Simulation summary

Task: estimate the r²SCAN molecular dynamics result for the recoil ejection of GeF from the surface of surface formed when 6.3 F atoms per nm² are added to clean Ge(100) with p(2×2) dimer buckling (kick along the outward normal to the group GeF as a whole, which has 3 Ge-Ge bonds to the surface and whose Ge lies 1.64 Å below the highest atom, 1.28 nm² cell at 0 K, one trajectory after a recoil of 6.209 eV).
Answer: restoring force on GeF at 15.37 fs 2.78 eV/Å, restoring force on GeF at 31.95 fs 3.22 eV/Å, restoring force on GeF at 50.79 fs 1.56 eV/Å, restoring force on GeF at 73.67 fs 0.79 eV/Å, restoring force on GeF at 96.55 fs 0.87 eV/Å and restoring force on GeF at 122.71 fs 0.77 eV/Å